Computed values

formula	case	theory	remark	D_0 [eV]
gas-phase dissociation AlH2(hmds) → AlH(hmds) + H	hmds: bis(trimethylsilyl)amido	PBE0-D3(BJ)//ωB97X-D3(BJ)	not checked against measurements	3.39
Cl atom loss from gaseous Ge(SiCl3)Cl3 to form Ge(SiCl3)Cl2	-	B2GP-PLYP-D3(BJ)//ωB97X-D3(BJ)	not checked against measurements	3.82